Computed values

| Crystal | Case | Theory | Remark | Bader charge of Hf (ground state) [e] | Bader charge of Hf (with the core hole, counting its charge) [e] | Range of the initial-state Hf 4f7/2 shifts over the like atoms (highest less lowest) [eV] |
|---|---|---|---|---|---|---|
| hydroxyl-covered monoclinic HfO2(-111) with OH densities of 2.3 nm⁻² (terminal) and 2.3 nm⁻² (bridging) | surface Hf atom (bonded to 6 O, and to N of the adsorbate; 1.8 Å below the adsorbate-free surface's top heavy atom; one of 2 alike) beside the adsorbed product of the step O-Hf(NEtMe)3* + O3 → O-Hf(NEtMe)2(NMeCHMe-OOOH)* (earlier: Hf(NEtMe)4 binds at O-H and loses NEtMe as HNEtMe), adsorbate coverage of 0.76 per nm² | r²SCAN on r²SCAN+rVV10 geometries | the product may have lower forms | 2.64 | 2.77 | 0.07 |